Simulation summary

1. cubic perovskite CsCaCl$_{3}$ (space group Pm-3m, No. 221), on the r2SCAN+rVV10 structure: G0W0@r²SCAN, plus r²SCAN's shift by spin-orbit coupling calculated E$_{g}$ 8.5 eV
2. chalcostibite CuSbS$_{2}$ (space group Pnma, No. 62), on the r2SCAN+rVV10 structure: HSE06 calculated E$_{g}$ 1.6 eV [measured: band gap = 1.5 eV (direct, p-type)]